{"formula": "monoclinic Ni7CoSi8", "sg": "Pm", "xc": "DFT-r2SCAN", "volume [Å3/atom]": 11.8}
{"formula": "cubic BeHg3Te4", "sg": "P-43m", "xc": "the study of doping limits (r²SCAN+rVV10, against HSE06's band edges)", "E_CBM − E_pin for n-type doping [eV]": 0.11, "E_pin(p-type) − E_VBM [eV]": -0.44, "lower of the n-type and p-type doping limits [eV]": -0.44}
{"formula": "orthorhombic C2ONSF (302) surface", "sg": "Pca2_1", "xc": "r²SCAN+rVV10", "surface energy γ [J m⁻²]": 0.14}
{"formula": "rhombohedral LiSbS2", "sg": "R-3", "xc": "the study of doping limits (r²SCAN+rVV10, against HSE06's band edges)", "E_CBM − E_pin for n-type doping [eV]": 0.34, "E_pin(p-type) − E_VBM [eV]": 1.34, "lower of the n-type and p-type doping limits [eV]": 0.34}